When PPt5Ti (space group P4/mmm, #123) is calculated with PBEsol (remark: without LO-TO splitting), the top zone-centre optical mode is 355 cm^-1. When Sc2ZnGeN4 (space group I-4) is calculated with HSE06 (remark: without LO-TO splitting), the top zone-centre optical mode is 715 cm^-1. When AgCuZr6 (space group Pm-3, #200) is calculated with PBEsol (remark: without LO-TO splitting), the top zone-centre optical mode is 229 cm^-1. When Ca3Sb2S4Te2 (space group R-3m) is calculated with HSE06+D3(BJ) (remark: without LO-TO splitting), the top zone-centre optical mode is 332 cm^-1. We ran PET-OMat-S (machine-learned potential) on Cu2MgTe4V (space group I-42m, #121) (remark: without LO-TO splitting) and found that its top zone-centre optical mode is 272 cm^-1. We ran PET-OMAD-S (machine-learned potential) on As4Ga3In2Sb (space group R3m, #160) (+2% biaxial strain in the (0001) plane) (remark: without LO-TO splitting) and found that its top zone-centre optical mode is 246 cm^-1. We ran r2SCAN+D3(BJ) on 2H-gallium(II) sulfide (+1.2% shear strain between [1-100] and [0001]) (remark: without LO-TO splitting) and found that its top zone-centre optical mode is 367 cm^-1. Experimentally, unstrained GaS (β, P63/mmc) has a highest zone-centre phonon of 360.7 cm⁻¹ (293 K, A1g, Raman-active modes, Raman scattering). When CuNiTe (space group F-43m, #216) (at 20 GPa) is calculated with SevenNet-l3i5 (machine-learned potential) (remark: without LO-TO splitting), the top zone-centre optical mode is 224 cm^-1. We ran PET-OMat-S (machine-learned potential) on LuNbSi (space group P4/nmm, #129) (remark: without LO-TO splitting) and found that its top zone-centre optical mode is 309 cm^-1. When Zn4S3Se (space group Pmm2) is calculated with r2SCAN+D4 (remark: without LO-TO splitting), the top zone-centre optical mode is 334 cm^-1. We ran HSE06 on ramsdellite titania (remark: without LO-TO splitting) and found that its top zone-centre optical mode is 873 cm^-1. In the lab, TiO2 (rutile, P42/mnm) shows a highest zone-centre phonon of 826 cm⁻¹ (single crystal, B2g mode). We ran HSE06 on In5Al2P4As3 (space group R3m) (remark: without LO-TO splitting) and found that its top zone-centre optical mode is 440 cm^-1. When CCaSnY2 (space group P4/mmm, #123) is calculated with PET-MAD-S 1.6 (machine-learned potential) (remark: without LO-TO splitting), the top zone-centre optical mode is 433 cm^-1. When CuIr2Zn (space group P4mm, #99) (+0.75% uniaxial strain along [100]) is calculated with MACE-MPA-0 (machine-learned potential) (remark: without LO-TO splitting), the top zone-centre optical mode is 198 cm^-1. We ran GFN1-xTB (tight binding) on AlAs4Ga2Tl (space group I-42m, #121) (remark: without LO-TO splitting) and found that its top zone-centre optical mode is 349 cm^-1. We ran PBEsol on N2Zr3 (space group R-3m, #166) (-2.4% uniaxial strain along [1-100]) (remark: without LO-TO splitting) and found that its top zone-centre optical mode is 517 cm^-1.